DFT results

We ran r²SCAN on CaZnSn [P63mc] (remark: without LO-TO splitting) and found that its highest zone-center phonon frequency is 224 cm-1.
We ran GGA-PBEsol on BaAuNiAs2 [I-4m2] (remark: without LO-TO splitting) and found that its highest zone-center phonon frequency is 204 cm-1.
We ran WC on Ca2Au2PSb [P3m1] (at 4 GPa) (remark: without LO-TO splitting) and found that its highest zone-center phonon frequency is 254 cm-1.
We ran r²SCAN on Ga5P4Sb [R3m] (remark: without LO-TO splitting) and found that its highest zone-center phonon frequency is 379 cm-1.
We ran GGA-PBEsol on YAgSeS [P3m1] (remark: without LO-TO splitting) and found that its highest zone-center phonon frequency is 324 cm-1.
When GaSBr [Pmn21] is calculated with BEEF-vdW (remark: without LO-TO splitting), the highest zone-center phonon frequency is 338 cm-1.
When Mg4ZnCu3 [P4/mmm] is calculated with GGA-PBEsol (remark: without LO-TO splitting), the highest zone-center phonon frequency is 293 cm-1.
We ran r²SCAN on CsInBr2 [C2/c] (remark: without LO-TO splitting) and found that its highest zone-center phonon frequency is 113 cm-1.
We ran MEAM (force field) on B19 TiPt (+1.12% shear deformation between [100] and [010]) (remark: without LO-TO splitting) and found that its highest zone-center phonon frequency is 303 cm-1.
When TiPdNiIn [F-43m] is calculated with GGA-PBEsol (remark: without LO-TO splitting), the highest zone-center phonon frequency is 201 cm-1.
When CoIn2 [P4/mmm] is calculated with PET-OMat-S (machine-learned potential) (remark: without LO-TO splitting), the highest zone-center phonon frequency is 218 cm-1.
We ran GGA-PBEsol on L12 Pt3Ag (-1% strain applied along the [110] axis) (remark: without LO-TO splitting) and found that its highest zone-center phonon frequency is 210 cm-1.
When Pt4Cu3 [R3] is calculated with r²SCAN (remark: without LO-TO splitting), the highest zone-center phonon frequency is 198 cm-1.
When RbCsI2O6 [Pm] is calculated with GGA-PBEsol (remark: without LO-TO splitting), the highest zone-center phonon frequency is 765 cm-1.
We ran SevenNet-0 (machine-learned potential) on Cs2NaZnF6 [Fm-3m] (remark: without LO-TO splitting) and found that its highest zone-center phonon frequency is 349 cm-1.
When cubic diamond (carbon) (+2.25% shear deformation between [001] and [110]) is calculated with DFT-LDA (remark: without LO-TO splitting), the highest zone-center phonon frequency is 1352 cm-1. When unstrained C (diamond, Fd-3m) is measured, the highest zone-centre phonon is 1332 cm⁻¹ (single crystal, Raman).
When RbNa2LaI6 [R3] is calculated with SevenNet-l3i5+D3(BJ) (machine-learned potential) (remark: without LO-TO splitting), the highest zone-center phonon frequency is 146 cm-1.
We ran GGA-PBEsol on BaSrCuO2Se [I4/mmm] (+1% biaxial strain parallel to (001)) (remark: without LO-TO splitting) and found that its highest zone-center phonon frequency is 457 cm-1.
We ran GGA-PBEsol on Au2Cu2SnSb [I4mm] (remark: without LO-TO splitting) and found that its highest zone-center phonon frequency is 184 cm-1.
When LaCuSe2 [R-3m] is calculated with PET-MAD-S 1.6 (machine-learned potential) (remark: without LO-TO splitting), the highest zone-center phonon frequency is 317 cm-1.
When Ta2TiMo3 [P4/mmm] is calculated with GGA-PBEsol (remark: without LO-TO splitting), the highest zone-center phonon frequency is 273 cm-1.
When LiYPtSi [F-43m] is calculated with DFT-LDA (remark: without LO-TO splitting), the highest zone-center phonon frequency is 357 cm-1.
When YZrZnCd [I4/mmm] is calculated with PET-MAD-S 1.6 (machine-learned potential) (remark: without LO-TO splitting), the highest zone-center phonon frequency is 179 cm-1.
When LaYIr2B2N2 [P4mm] is calculated with GGA-PBEsol (remark: without LO-TO splitting), the highest zone-center phonon frequency is 959 cm-1.
When Mg3Pb2HgS6 [P3m1] (on the lattice of Mg3Cd2HgS6) is calculated with PET-OMat-S (machine-learned potential) (remark: without LO-TO splitting), the highest zone-center phonon frequency is 397 cm-1.
We ran r2SCAN+D4 on Al2B3N5 [I-4m2] (external pressure of 8 GPa) (remark: without LO-TO splitting) and found that its highest zone-center phonon frequency is 1172 cm-1.
We ran EAM (force field) on Ta5Pd2 [I4/mmm] (+2.4% biaxial strain in the (001) plane, other dimensions held) (remark: without LO-TO splitting) and found that its highest zone-center phonon frequency is 140 cm-1.
When Y5B [R-3m] is calculated with GGA-PBEsol (remark: without LO-TO splitting), the highest zone-center phonon frequency is 430 cm-1.
When Co4Ti3Fe [Im-3m] is calculated with EAM (force field) (remark: without LO-TO splitting), the highest zone-center phonon frequency is 352 cm-1.
We ran GGA-PBEsol on γ-MoC [P-6m2] (+3% biaxial strain in the (10-10) plane) (remark: without LO-TO splitting) and found that its highest zone-center phonon frequency is 568 cm-1.
When TaZr3CN3 [Pmm2] is calculated with GGA-PBEsol (remark: without LO-TO splitting), the highest zone-center phonon frequency is 639 cm-1.
When FeIrCu2 [P4mm] is calculated with PET-OMat-S (machine-learned potential) (remark: not the ground state; without LO-TO splitting), the highest zone-center phonon frequency is 260 cm-1.